Computed values

- CoFe [Cmmm], (010) surface, 6.0 Å film: PBEsol net moment 2.23 μB/atom
- orthorhombic tungsten telluride, nanosheet, 2 layers thick: rVV10 density of states within about 0.2 eV of the Fermi level 0.194 states/eV per atom
- CuFeCl4 [C2/m]: rev-vdW-DF2 mean spacing of the layers 5.750 Å
- orthorhombic W₂MoGeSi₅(010) surface [Fmm2, #42], 13.6 Å slab: PBE work function 4.33 eV
- Co2Ni2Al3In [I4mm]: r2SCAN calculated band gap 0.00 eV
- bcc molybdenum(110) surface, 4.4 Å slab: r2SCAN density of states within about 0.2 eV of the Fermi level 0.962 states/eV per atom
- monoclinic InGa₃N₄(010) surface [Cm, #8], 6.5 Å slab: PET-OMAD-S+D3(BJ) (machine-learned potential) surface energy 1.97 J/m2
- monoclinic VSnS₄ [C2/m, #12], nanosheet, 2 layers thick: PBE+D3(BJ) work function 5.96 eV